We ran DFT (PBE) on ordered PbZr0.5Ti0.5O3 [P4mm] (-3% uniaxial deformation along [110]) and found that its electron effective mass is 0.93 mₑ.

When B2NP [P-6m2] is calculated with PBE+D3, the electron effective mass is 0.10 mₑ.